Simulation summary

| formula | space group | method | remark | energy of mixing from MnAu2Ag6 and FeAu2Ag6 in the C2/m structure [meV/atom] |
|---|---|---|---|---|
| MnFeAu₄Ag₁₂ | P1̄ | DFT-r2SCAN | doubtful: it includes the strain energy of another functional's geometry | -0.172 |